Simulation summary

r2SCAN gives Tl2NiF6 [F-43m] a formation energy of -2.0 eV/atom.
r2SCAN gives LaHfNbO5 [P42/m] a net magnetic moment of 0.0 μB/atom.